Simulation summary

According to HSE06, the (10-10) surface of CdZn2S3 (P31m) (17.5 Å film) has a VBM depth below vacuum of 6.58 eV. According to HISS, the (100) facet of In<sub>2</sub>Ga<sub>3</sub>P<sub>4</sub>As (Imm2, #44) (8.0 Å slab) has a VBM depth below vacuum of 5.82 eV. According to mBEEF, the (11-20) facet of RbCrSe<sub>2</sub> (R-3m, #166) (7.6 Å slab) has a VBM depth below vacuum of 3.87 eV. According to HISS, the (010) facet of Pb<sub>4</sub>SnSSe<sub>4</sub> (C2/m, #12) (4.3 Å slab) has a VBM depth below vacuum of 5.23 eV. According to r²SCAN-L, a freestanding sheet of Ga<sub>4</sub>Se<sub>3</sub>S (C2/m, #12) (1-layer slab) (remark: doubtful) has a VBM depth below vacuum of 5.91 eV. At the r²SCAN level, the (100) facet of InTaO<sub>4</sub> (Cmmm, #65) (6.8 Å slab) shows a VBM depth below vacuum of 7.60 eV. According to r²SCAN, the (11-20) surface of KPF6 (R-3) (7.3 Å film) has a VBM depth below vacuum of 9.71 eV. According to r²SCAN, the (100) facet of lead hafnium ruthenium oxide (Pb2HfRuO6) (I4/m) (5.6 Å slab) (remark: doubtful: the run may have ended in a false, metastable or unconverged electronic or spin state) has a VBM depth below vacuum of 4.77 eV. At the rVV10 level, a freestanding sheet of VPt<sub>2</sub>SSe<sub>5</sub> (Cm, #8) (2-layer-thick film) (remark: doubtful) shows a VBM depth below vacuum of 5.33 eV. According to PBEsol, the (100) surface of MgHg2Se3 (Imm2) (6.5 Å film) has a VBM depth below vacuum of 5.53 eV. According to HSE06+D3, a freestanding sheet of GaTe (R-3m, #166) (3-layer-thick film) has a VBM depth below vacuum of 5.14 eV. Measurements on GaTe (C2/m) find an ionisation energy of 4.95 eV. At the HSE06 level, the (0001) facet of Bi<sub>2</sub>Se<sub>3</sub> (R-3c, #167) (6.5 Å slab) shows a VBM depth below vacuum of 5.24 eV. At the HISS level, the (001) facet of InBr<sub>2</sub> (Pnna, #52) (5.2 Å slab) shows a VBM depth below vacuum of 7.43 eV. At the HSE06 level, the (010) facet of MgLa<sub>2</sub>PtO<sub>6</sub> (P2<sub>1</sub>/c, #14) (8.5 Å slab) shows a VBM depth below vacuum of 6.03 eV. According to r²SCAN+D3(BJ), the (001) facet of Sc<sub>2</sub>Se<sub>3</sub> (Fddd, #70) (22.8 Å slab) has a VBM depth below vacuum of 5.47 eV. At the HSE06 level, the (110) facet of KHfO<sub>3</sub> (C2/c, #15) (7.7 Å slab) shows a VBM depth below vacuum of 5.26 eV.